An Ag interstitial defect in monoclinic HfO$_2$ (space group No. 14) (total spin moment of 0 μB in the +1 charge state and 1 μB in the 0 charge state) was studied in HISS + one-dimensional multiphonon theory with HSE06 coupling (remark: one charge is never the lowest (negative U); from an extrapolated curve; near or past the s-wave limit, so it only shows fast capture; such values missed their lab check badly, and real capture can be far faster), where its direct multiphonon capture cross-section at 300 K (electron capture at charge +1) equals 6.9e-13 cm². Cd on the Si site in 4H-SiC (Si(h) site, total magnetization 3 μ_B (q = +1) and 2 μ_B (q = 0)) was studied in HSE06 + one-dimensional multiphonon theory (remark: other routes probably dominate; depends on where the coupling is taken; such values missed their lab check badly, and real capture can be far faster), where its direct multiphonon capture cross-section at 300 K (hole capture at charge 0) equals 1e-17 cm², its direct multiphonon capture cross-section at 150 K (hole capture at charge 0) equals 1.3e-17 cm², its direct multiphonon capture cross-section at 450 K (hole capture at charge 0) equals 9.4e-18 cm², its direct multiphonon capture coefficient at 300 K (hole capture at charge 0) equals 9.3e-11 cm³/s and its activation energy of the capture cross-section near 300 K (hole capture at charge 0) equals -0.01 eV. A pair made of Si on the Ga site and a vacancy on the N sublattice in wurtzite GaN (total spin moment of 1 μB in the +1 charge state and 0 μB in the 0 charge state) was studied in r2SCAN + one-dimensional multiphonon theory with HSE06 coupling (remark: a lower electronic state was found; the pair isn't bound at some charges; such values missed their lab check badly, and real capture can be far faster), where its direct multiphonon capture cross-section at 300 K (hole capture at charge 0) equals 6.6e-23 cm². Within r2SCAN + one-dimensional multiphonon theory with HSE06 coupling, Ga on Zn's site next to a vacancy of O in InGaZnO4 (space group P2/m) (with its cations ordered, on the O site with 3 In + 1 Zn neighbours at a mean 2.12 Å, net spin 1 μB at charge +2 and 0 μB at charge +1, in a metastable form at charge +1) (remark: one charge is never the lowest (negative U); the pair isn't bound at some charges; one vibration describes it poorly; from an extrapolated curve; near or past the s-wave limit, so it only shows fast capture; such values missed their lab check badly, and real capture can be far faster) is found to have a direct multiphonon capture cross-section at 300 K (electron capture at charge +2) of 9.1e-12 cm². Within HSE06 + one-dimensional multiphonon theory, a pair made of Sb at a substitutional site and Se at a substitutional site in diamond cubic Si (total spin moment of 0 μB in the +1 charge state and 1 μB in the 0 charge state) (remark: it has rearranged away from the named sites; from an extrapolated curve; such values missed their lab check badly, and real capture can be far faster) is found to have a direct multiphonon capture cross-section at 300 K (electron capture at charge +1) of 3e-14 cm², a direct multiphonon capture cross-section at 150 K (electron capture at charge +1) of 4e-14 cm², a direct multiphonon capture cross-section at 450 K (electron capture at charge +1) of 2.5e-14 cm², a direct multiphonon capture coefficient at 300 K (electron capture at charge +1) of 6.3e-07 cm³/s and an activation energy of the capture cross-section near 300 K (electron capture at charge +1) of -0.01 eV. Within r2SCAN + one-dimensional multiphonon theory with HSE06 coupling, an Au interstitial defect in beta-Si$_3$N$_4$ (total spin moment of 0 μB in the +1 charge state and 1 μB in the 0 charge state) (remark: other routes probably dominate; such values missed their lab check badly, and real capture can be far faster) is found to have a direct multiphonon capture cross-section at 300 K (electron capture at charge +1) of 1.8e-19 cm² and a direct multiphonon capture cross-section at 300 K (hole capture at charge 0) of 1.3e-19 cm². Within HSE06 + one-dimensional multiphonon theory, W on the Ga site in β-Ga$_2$O$_3$ (space group No. 12) (Ga site with O coordination number 6 and average bond distance 2.00 Å, supercell moment 0 μB for charge +3, 1 μB for charge +2) (remark: from an extrapolated curve; other routes probably dominate; depends on where the coupling is taken; such values missed their lab check badly, and real capture can be far faster) is found to have a direct multiphonon capture cross-section at 300 K (electron capture at charge +3) of 4.8e-17 cm², a direct multiphonon capture cross-section at 150 K (electron capture at charge +3) of 2.6e-17 cm², a direct multiphonon capture cross-section at 450 K (electron capture at charge +3) of 1.1e-16 cm², a direct multiphonon capture coefficient at 300 K (electron capture at charge +3) of 1.1e-09 cm³/s and an activation energy of the capture cross-section near 300 K (electron capture at charge +3) of 0.05 eV.